First-principles data

1. low quartz (SiO2), F-Mg pair (F_O–Mg_Si), global-minimum configuration found for each charge state: HSE06 (remark: the supercell may bias an open shell's anisotropy; it may have changed its form; not checked against measurements) formation enthalpy change of the defect in charge state 0 with +2% equibiaxial strain in the (001) plane -197 meV